a-InGaZnO4 at a low density of 5.24 g/cm³, 12 O atoms (those within 4 Å of the defect) at interstitial H (charge -1; as H on metal; nearest metals In at 1.8 Å, In at 1.9 Å, Zn at 2.8 Å, Zn at 3.0 Å and Zn at 3.3 Å) | DFT-r2SCAN (remark: not checked against measurements; a learned potential made the glass; usually not the lowest form at this charge; includes a lasting rearrangement of the glass; without the cell's charged background, about 0.2 eV higher per unit of positive charge) | initial-state contribution to the mean oxygen 1s binding-energy shift from the same atoms in the absence of the defect: -0.06 eV
amorphous 10:1:1 indium-gallium-zinc oxide, 11 O atoms (those within 4 Å of the defect) at an O vacancy holding one H (charge +1; as H on metal; the missing O was bonded to 3 In; nearest metals In at 2.0 Å, In at 2.3 Å, In at 2.4 Å, In at 3.1 Å and In at 3.6 Å) | DFT-r2SCAN (remark: not checked against measurements; a learned potential made the glass; without the cell's charged background, about 0.2 eV higher per unit of positive charge) | initial-state contribution to the mean oxygen 1s binding-energy shift from the same atoms in the absence of the defect: 0.04 eV
a-InZnO (In:Zn = 1:1), 9 O atoms (those within 4 Å of the defect) at an O vacancy (charge +2; the missing O was bonded to 4 In; nearest metals In at 2.1 Å, In at 2.3 Å, In at 2.3 Å, In at 2.6 Å and Zn at 3.0 Å) | DFT-r2SCAN (remark: not checked against measurements; a learned potential made the glass; without the cell's charged background, about 0.2 eV higher per unit of positive charge) | initial-state contribution to the mean oxygen 1s binding-energy shift from the same atoms in the absence of the defect: -0.07 eV
a-InGaO (In:Ga = 3:1), 10 O atoms (those within 4 Å of the defect) at an O vacancy holding one H (charge -1; as H on metal; the missing O was bonded to 2 In and 2 Ga; nearest metals Ga at 2.0 Å, In at 2.2 Å, In at 2.4 Å, Ga at 2.5 Å and Ga at 3.3 Å) | DFT-r2SCAN (remark: not checked against measurements; a learned potential made the glass; it may ionize in a larger cell; metals trap two of the electrons, and in HSE06 such forms are almost never as stable as charge +1; includes a lasting rearrangement of the glass; without the cell's charged background, about 0.2 eV higher per unit of positive charge) | initial-state contribution to the mean oxygen 1s binding-energy shift from the same atoms in the absence of the defect: 0.26 eV
monoclinic HfO2(010) sandwiched between TiN(001) electrodes with an excess of 7.5 O atoms/nm², model's 4 O atoms bonded to one Hf and one Ti in the monoclinic HfO2(010) in a stack | PBEsol on r²SCAN geometries (remark: atoms' shifts narrowly missed their lab check; one small model of the interface; the shift's zero is unsure by a few tenths of an eV) | average initial-state O 1s core-level shift relative to the mean binding energy 3–5.5 Å from the metal in monoclinic HfO2(010): -0.34 eV | minimum O 1s initial-state CLS relative to the average binding energy 3 to 5.5 Å from the metal in m-HfO2(010): -0.42 eV | maximum initial-state (IS) O 1s core-level binding-energy shift, with zero at the mean line 3–5.5 Å into the monoclinic HfO2(010) from the metal: -0.27 eV
a-Ga2O3, 12 O atoms (those within 4 Å of the defect) at an O vacancy (charge +2; the missing O was bonded to 4 Ga; nearest metals Ga at 1.9 Å, Ga at 2.1 Å, Ga at 2.4 Å, Ga at 2.6 Å and Ga at 3.1 Å) | DFT-r2SCAN (remark: not checked against measurements; a learned potential made the glass; without the cell's charged background, about 0.2 eV higher per unit of positive charge) | initial-state contribution to the mean oxygen 1s binding-energy shift from the same atoms in the absence of the defect: 0.35 eV
amorphous La2O3 on amorphous HfO2, model's 7 O atoms bonded to three La in the amorphous La2O3 in a stack | PBEsol on HSE06 geometries (remark: atoms' shifts narrowly missed their lab check; one small model of the interface) | mean O 1s chemical shift (initial state) from the average binding energy in the bulk-like region of the amorphous La2O3: -0.15 eV | minimum initial-state O 1s core-level shift relative to the mean line inside the amorphous La2O3: -0.27 eV | maximum O 1s binding-energy shift in the initial-state approximation, referenced to the mean in the amorphous La2O3 interior: -0.04 eV
amorphous In-Ga-Zn oxide (In:Ga:Zn = 1:3:2), 12 non-hydroxyl O atoms (those within 4 Å of the defect) at interstitial H (charge -1; as a hydroxyl; nearest metals Ga at 2.4 Å, In at 2.7 Å, In at 2.8 Å, Ga at 3.1 Å and Zn at 3.4 Å) | DFT-r2SCAN (remark: not checked against measurements; a learned potential made the glass; metals trap two of the electrons, and in HSE06 such forms are almost never as stable as charge +1; without the cell's charged background, about 0.2 eV higher per unit of positive charge) | initial-state contribution to the mean oxygen 1s binding-energy shift from the same atoms in the absence of the defect: -0.01 eV
amorphous In-Ga-Zn oxide (In:Ga:Zn = 5:1:3), 12 non-hydroxyl O atoms (those within 4 Å of the defect) at interstitial H (charge +1; as a hydroxyl; nearest metals Zn at 2.6 Å, In at 2.8 Å, Zn at 2.8 Å, In at 2.9 Å and Ga at 3.0 Å) | DFT-r2SCAN (remark: not checked against measurements; a learned potential made the glass; includes a lasting rearrangement of the glass; without the cell's charged background, about 0.2 eV higher per unit of positive charge) | initial-state contribution to the mean oxygen 1s binding-energy shift from the same atoms in the absence of the defect: 0.08 eV
amorphous In-Ga-Zn oxide (In:Ga:Zn = 1:1:2), 10 non-hydroxyl O atoms (those within 4 Å of the defect) at interstitial H (charge +1; as a hydroxyl; nearest metals Zn at 2.3 Å, Zn at 2.6 Å, Zn at 2.6 Å, In at 2.7 Å and In at 2.8 Å) | DFT-r2SCAN (remark: not checked against measurements; a learned potential made the glass; without the cell's charged background, about 0.2 eV higher per unit of positive charge) | initial-state contribution to the mean oxygen 1s binding-energy shift from the same atoms in the absence of the defect: -0.09 eV
amorphous 1:4:1 indium-gallium-zinc oxide, 14 O atoms (those within 4 Å of the defect) at an O vacancy holding one H (charge +1; as H on metal; the missing O was bonded to 1 In and 2 Ga; nearest metals Ga at 1.9 Å, In at 2.5 Å, Ga at 2.9 Å, Ga at 2.9 Å and Ga at 3.3 Å) | DFT-r2SCAN (remark: not checked against measurements; a learned potential made the glass; without the cell's charged background, about 0.2 eV higher per unit of positive charge) | initial-state contribution to the mean oxygen 1s binding-energy shift from the same atoms in the absence of the defect: 0.13 eV
bilayer model 2 of a-SiO2 on top of a-InGaZnO4, model's 3 O atoms bonded to three Ga and one In in the amorphous InGaZnO4 in a stack | PBEsol on HSE06 geometries (remark: atoms' shifts narrowly missed their lab check; one small model of the interface) | mean O 1s chemical shift (initial state) from the average binding energy in the bulk-like region of the amorphous InGaZnO4: 0.42 eV | minimum initial-state O 1s core-level shift relative to the mean line inside the amorphous InGaZnO4: 0.22 eV | maximum O 1s binding-energy shift in the initial-state approximation, referenced to the mean in the amorphous InGaZnO4 interior: 0.80 eV
amorphous In-Ga-Zn oxide (In:Ga:Zn = 1:2:1), 12 non-hydroxyl O atoms (those within 4 Å of the defect) at interstitial H (charge -1; as a hydroxyl; nearest metals Ga at 2.5 Å, Ga at 2.6 Å, Ga at 2.9 Å, Ga at 3.0 Å and Zn at 3.2 Å) | DFT-r2SCAN (remark: not checked against measurements; a learned potential made the glass; metals trap two of the electrons, and in HSE06 such forms are almost never as stable as charge +1; without the cell's charged background, about 0.2 eV higher per unit of positive charge) | initial-state contribution to the mean oxygen 1s binding-energy shift from the same atoms in the absence of the defect: -0.03 eV
amorphous La2O3/amorphous SiO2 heterostructure, model's 5 O atoms bonded to two Si and one La in the amorphous SiO2 in a stack | PBEsol on HSE06 geometries (remark: atoms' shifts narrowly missed their lab check; one small model of the interface; includes this model's interface dipole) | mean O 1s chemical shift (initial state) from the average binding energy in the bulk-like region of the amorphous La2O3: 1.73 eV | minimum initial-state O 1s core-level shift relative to the mean line inside the amorphous La2O3: 1.25 eV | maximum O 1s binding-energy shift in the initial-state approximation, referenced to the mean in the amorphous La2O3 interior: 2.25 eV
sandwich of non-crystalline Al2O3 between tungsten (110) slabs enriched in oxygen by 6.2 atoms per nm², model's 7 O atoms bonded to four Al in the amorphous Al2O3 in a stack | PBEsol on r²SCAN geometries (remark: atoms' shifts narrowly missed their lab check; one small model of the interface; the stack has a lower, rebuilt form; the shift's zero is unsure by a few tenths of an eV) | mean oxygen 1s core-level binding-energy shift (initial state) from the average over the amorphous Al2O3 region 3 to 5.5 Å from the metal: 0.45 eV | minimum O 1s initial-state CLS with respect to the average line position 3–5.5 Å from the metal in a-Al2O3: -0.21 eV | highest initial-state O 1s chemical shift referenced to the mean peak position in amorphous Al2O3 between 3 and 5.5 Å from the metal: 1.31 eV
amorphous 5:1:6 indium-gallium-zinc oxide, 10 O atoms (those within 4 Å of the defect) at interstitial H (charge -1; as H on metal; nearest metals Zn at 1.7 Å, Zn at 1.7 Å, Ga at 2.8 Å, Zn at 3.0 Å and In at 3.1 Å) | DFT-r2SCAN (remark: not checked against measurements; a learned potential made the glass; usually not the lowest form at this charge; without the cell's charged background, about 0.2 eV higher per unit of positive charge) | initial-state contribution to the mean oxygen 1s binding-energy shift from the same atoms in the absence of the defect: -0.04 eV
a-GaZnO (Ga:Zn = 1:1), 10 O atoms (those within 4 Å of the defect) at an O vacancy holding one H (charge +1; as H on metal; the missing O was bonded to 2 Ga and 2 Zn; nearest metals Ga at 1.8 Å, Zn at 2.0 Å, Ga at 2.5 Å, Zn at 2.7 Å and Zn at 2.9 Å) | DFT-r2SCAN (remark: not checked against measurements; a learned potential made the glass; without the cell's charged background, about 0.2 eV higher per unit of positive charge) | initial-state contribution to the mean oxygen 1s binding-energy shift from the same atoms in the absence of the defect: 0.07 eV
amorphous 3:1:2 indium-gallium-zinc oxide, 96 O atoms, defect-free, quenched sample 2 | DFT-r2SCAN (remark: not checked against measurements; a learned potential made the glass) | O 1s XPS binding energy shift from the all-O average (initial-state approximation, mean of the 12 sites bonded to 2 In and 1 Ga): -0.10 eV | average initial-state O 1s binding energy shift of the 9 atoms coordinated by 2 In, 1 Ga and 1 Zn relative to the overall O average: 0.24 eV | O 1s XPS binding energy shift from the all-O average (initial-state approximation, mean of the 8 sites bonded to 2 In and 1 Zn): -0.24 eV | O 1s XPS binding energy shift from the all-O average (initial-state approximation, mean of the 13 sites bonded to 2 In and 2 Zn): 0.03 eV | average initial-state chemical shift in O 1s binding energy for the 4 sites that are 3-fold coordinated by indium, referenced to the mean over all oxygen sites: -0.41 eV | O 1s XPS binding energy shift from the all-O average (initial-state approximation, mean of the 4 sites bonded to 3 In and 1 Ga): 0.08 eV
a-GaZnO (Ga:Zn = 1:5), 12 non-hydroxyl O atoms (those within 4 Å of the defect) at interstitial H (charge +1; as a hydroxyl; nearest metals Zn at 2.4 Å, Zn at 2.4 Å, Zn at 2.6 Å, Zn at 2.8 Å and Zn at 2.8 Å) | DFT-r2SCAN (remark: not checked against measurements; a learned potential made the glass; includes a lasting rearrangement of the glass; without the cell's charged background, about 0.2 eV higher per unit of positive charge) | initial-state contribution to the mean oxygen 1s binding-energy shift from the same atoms in the absence of the defect: 0.04 eV
amorphous In-Ga-Zn oxide (In:Ga:Zn = 2:1:1), 11 O atoms (those within 4 Å of the defect) at an O vacancy (charge +2; the missing O was bonded to 3 In and 1 Zn; nearest metals In at 2.2 Å, In at 2.6 Å, Zn at 2.7 Å, In at 2.7 Å and In at 3.3 Å) | DFT-r2SCAN (remark: not checked against measurements; a learned potential made the glass; includes a lasting rearrangement of the glass; without the cell's charged background, about 0.2 eV higher per unit of positive charge) | initial-state contribution to the mean oxygen 1s binding-energy shift from the same atoms in the absence of the defect: 0.26 eV
amorphous In-Ga-Zn oxide (In:Ga:Zn = 1:3:6), 12 O atoms (those within 4 Å of the defect) at an O vacancy (charge 0; the missing O was bonded to 1 Ga and 3 Zn; nearest metals Zn at 1.5 Å, Ga at 1.5 Å, Zn at 2.0 Å, Zn at 2.3 Å and Zn at 3.4 Å) | DFT-r2SCAN (remark: not checked against measurements; a learned potential made the glass) | initial-state contribution to the mean oxygen 1s binding-energy shift from the same atoms in the absence of the defect: 0.04 eV
amorphous 1:1:4 indium-gallium-zinc oxide, 11 O atoms (those within 4 Å of the defect) at an O vacancy (charge 0; the missing O was bonded to 1 Ga and 3 Zn; nearest metals Zn at 1.5 Å, Ga at 1.6 Å, Zn at 2.2 Å, Zn at 2.6 Å and Zn at 2.8 Å) | DFT-r2SCAN (remark: not checked against measurements; a learned potential made the glass; includes a lasting rearrangement of the glass) | initial-state contribution to the mean oxygen 1s binding-energy shift from the same atoms in the absence of the defect: 0.04 eV
amorphous 2:1:3 indium-gallium-zinc oxide, 12 non-hydroxyl O atoms (those within 4 Å of the defect) at interstitial H (charge -1; as a hydroxyl; nearest metals Ga at 2.4 Å, Zn at 2.5 Å, Zn at 2.5 Å, In at 2.5 Å and Zn at 2.6 Å) | DFT-r2SCAN (remark: not checked against measurements; a learned potential made the glass; it may ionize in a larger cell; metals trap two of the electrons, and in HSE06 such forms are almost never as stable as charge +1; includes a lasting rearrangement of the glass; without the cell's charged background, about 0.2 eV higher per unit of positive charge) | initial-state contribution to the mean oxygen 1s binding-energy shift from the same atoms in the absence of the defect: -0.21 eV
a-GaZnO (Ga:Zn = 2:1), 11 O atoms (those within 4 Å of the defect) at an O vacancy (charge 0; the missing O was bonded to 1 Ga and 2 Zn; nearest metals Zn at 1.3 Å, Ga at 1.8 Å, Zn at 2.8 Å, Ga at 3.0 Å and Zn at 3.1 Å) | DFT-r2SCAN (remark: not checked against measurements; a learned potential made the glass; includes a lasting rearrangement of the glass) | initial-state contribution to the mean oxygen 1s binding-energy shift from the same atoms in the absence of the defect: 0.01 eV